First-principles data

At the r2SCAN level, CrFe2PtPd2 (space group C2/m) shows a density of states within about 0.4 eV of the Fermi level of 0.842 states/eV per atom, a spin polarisation near the Fermi level of -4.29 % and a largest spin moment on one atom of 3.187 μB.
According to PBEsol, CoMoSi (space group F-43m) has a lattice constant a of 5.491 Å.